When tritin octafluoride (#14) is calculated with r2SCAN+rVV10, the bandgap pressure coefficient α_P is -47.3 meV/GPa, the theoretical band gap volume deformation potential is 1.37 eV, the theoretical dE_g^dir/d ln V is 1.42 eV and the modulus of hydrostatic compression is 29.0 GPa.
When Ta2Ni3S8 (#55) is calculated with DFT (r2SCAN), the bandgap pressure coefficient α_P is -23.3 meV/GPa, the theoretical band gap volume deformation potential is 0.74 eV, the theoretical dE_g^dir/d ln V is 1.59 eV and the modulus of hydrostatic compression is 31.8 GPa.
When Ca11Al14O32 (#5) is calculated with DFT (r2SCAN), the bandgap pressure coefficient α_P is 17.8 meV/GPa, the theoretical band gap volume deformation potential is -1.74 eV, the theoretical dE_g^dir/d ln V is -1.81 eV and the modulus of hydrostatic compression is 97.9 GPa.
When GaCrVO6 (#102) is calculated with r2SCAN+U, the bandgap pressure coefficient α_P is 2.2 meV/GPa, the theoretical band gap volume deformation potential is -0.53 eV, the theoretical dE_g^dir/d ln V is -0.81 eV, the fractional change in magnetic moment per fractional change in volume is 1.13 and the modulus of hydrostatic compression is 234 GPa.
When TiSnF6 (#15) is calculated with DFT (r2SCAN), the bandgap pressure coefficient α_P is 5.8 meV/GPa, the theoretical band gap volume deformation potential is -0.09 eV, the theoretical dE_g^dir/d ln V is -0.27 eV and the modulus of hydrostatic compression is 14.9 GPa.
We ran r2SCAN+U on Cs2KMn3F12 (#15) and found that its bandgap pressure coefficient α_P is -57.4 meV/GPa, its theoretical band gap volume deformation potential is 1.77 eV, its theoretical dE_g^dir/d ln V is 2.01 eV, its fractional change in magnetic moment per fractional change in volume is 0.03 and its modulus of hydrostatic compression is 30.8 GPa.
We ran r2SCAN+U on Mn3Si3O10 (#15) and found that its bandgap pressure coefficient α_P is 14.8 meV/GPa, its theoretical band gap volume deformation potential is -1.01 eV, its theoretical dE_g^dir/d ln V is -0.97 eV, its fractional change in magnetic moment per fractional change in volume is 0.07 and its modulus of hydrostatic compression is 67.7 GPa.
When YCu4Co3O12 (#204) is calculated with r2SCAN+U, the bandgap pressure coefficient α_P is 3.9 meV/GPa, the theoretical band gap volume deformation potential is -0.82 eV, the theoretical dE_g^dir/d ln V is -0.69 eV, the fractional change in magnetic moment per fractional change in volume is 0.33 and the modulus of hydrostatic compression is 210 GPa.
When RbLiF2 (#15) is calculated with DFT (r2SCAN), the bandgap pressure coefficient α_P is 177 meV/GPa, the theoretical band gap volume deformation potential is -6.23 eV, the theoretical dE_g^dir/d ln V is -5.84 eV and the modulus of hydrostatic compression is 35.1 GPa.
When YWO4 (Cmmm) is calculated with r2SCAN+U, the bandgap pressure coefficient α_P is -2.3 meV/GPa, the theoretical band gap volume deformation potential is 0.44 eV, the theoretical dE_g^dir/d ln V is 0.05 eV, the fractional change in magnetic moment per fractional change in volume is 0.18 and the modulus of hydrostatic compression is 190 GPa.
We ran r2SCAN+rVV10 on GaTeS3 (#14) and found that its bandgap pressure coefficient α_P is -75.2 meV/GPa, its theoretical band gap volume deformation potential is 1.61 eV, its theoretical dE_g^dir/d ln V is 1.70 eV and its modulus of hydrostatic compression is 21.5 GPa.
We ran r2SCAN+rVV10 on C12H9Cl2N5OZn2 (#15) and found that its bandgap pressure coefficient α_P is -79.7 meV/GPa, its theoretical band gap volume deformation potential is 1.29 eV, its theoretical dE_g^dir/d ln V is 1.33 eV and its modulus of hydrostatic compression is 16.2 GPa.
When Rb2MnCl2F2 (I4/mmm) is calculated with r2SCAN+U, the bandgap pressure coefficient α_P is 78.5 meV/GPa, the theoretical band gap volume deformation potential is -2.28 eV, the theoretical dE_g^dir/d ln V is -2.47 eV, the fractional change in magnetic moment per fractional change in volume is 0.03 and the modulus of hydrostatic compression is 29.0 GPa.
When K2VO2F3 (Pnma) is calculated with DFT (r2SCAN), the bandgap pressure coefficient α_P is 0.5 meV/GPa, the theoretical band gap volume deformation potential is -0.02 eV, the theoretical dE_g^dir/d ln V is -0.02 eV and the modulus of hydrostatic compression is 39.0 GPa.
When cubic antiperovskite Sr3GeO is calculated with r2SCAN+rVV10, the bandgap pressure coefficient α_P is -29.1 meV/GPa, the theoretical band gap volume deformation potential is 1.54 eV, the theoretical dE_g^dir/d ln V is 1.54 eV and the modulus of hydrostatic compression is 52.9 GPa.
When ferroelectric RbH2PO4 (Fdd2) is calculated with DFT (r2SCAN), the bandgap pressure coefficient α_P is 164 meV/GPa, the theoretical band gap volume deformation potential is -4.46 eV, the theoretical dE_g^dir/d ln V is -4.46 eV and the modulus of hydrostatic compression is 27.1 GPa.
We ran r2SCAN+U on dysprosium chromate(V) (#98) (remark: 4f levels left out; 4f moments left out) and found that its bandgap pressure coefficient α_P is 1.9 meV/GPa, its theoretical band gap volume deformation potential is -0.26 eV, its theoretical dE_g^dir/d ln V is 0.20 eV, its fractional change in magnetic moment per fractional change in volume is 0.38 and its modulus of hydrostatic compression is 141 GPa.
When Ba2CdB6O12 (R-3) is calculated with DFT (r2SCAN), the bandgap pressure coefficient α_P is 72.0 meV/GPa, the theoretical band gap volume deformation potential is -3.93 eV, the theoretical dE_g^dir/d ln V is -6.05 eV and the modulus of hydrostatic compression is 54.5 GPa.
We ran DFT (r2SCAN) on NaNdP4O12 (#14) (remark: 4f levels left out) and found that its bandgap pressure coefficient α_P is 83.1 meV/GPa, its theoretical band gap volume deformation potential is -4.16 eV, its theoretical dE_g^dir/d ln V is -4.18 eV and its modulus of hydrostatic compression is 50.0 GPa.
When Er7IrI12 (#148) is calculated with r2SCAN+rVV10 (remark: 4f levels left out), the bandgap pressure coefficient α_P is -134 meV/GPa, the theoretical band gap volume deformation potential is 3.02 eV, the theoretical dE_g^dir/d ln V is 2.94 eV and the modulus of hydrostatic compression is 22.5 GPa.
We ran r2SCAN+U on SrCo(AsO4)(OH) (#19) and found that its bandgap pressure coefficient α_P is -1.8 meV/GPa, its theoretical band gap volume deformation potential is 0.16 eV, its theoretical dE_g^dir/d ln V is 0.14 eV, its fractional change in magnetic moment per fractional change in volume is 0.04 and its modulus of hydrostatic compression is 87.7 GPa.
We ran r2SCAN+U on MoPO4 (#63) and found that its bandgap pressure coefficient α_P is 23.8 meV/GPa, its theoretical band gap volume deformation potential is -2.52 eV, its theoretical dE_g^dir/d ln V is -2.52 eV, its fractional change in magnetic moment per fractional change in volume is 0.12 and its modulus of hydrostatic compression is 106 GPa.
When tricalcium diphosphide (#206) is calculated with r2SCAN+rVV10, the bandgap pressure coefficient α_P is 4.0 meV/GPa, the theoretical band gap volume deformation potential is -0.17 eV, the theoretical dE_g^dir/d ln V is -0.33 eV and the modulus of hydrostatic compression is 43.5 GPa.
We ran r2SCAN+U on chromium antimonate (#65) and found that its bandgap pressure coefficient α_P is 18.1 meV/GPa, its theoretical band gap volume deformation potential is -3.96 eV, its theoretical dE_g^dir/d ln V is -3.98 eV, its fractional change in magnetic moment per fractional change in volume is 0.15 and its modulus of hydrostatic compression is 218 GPa.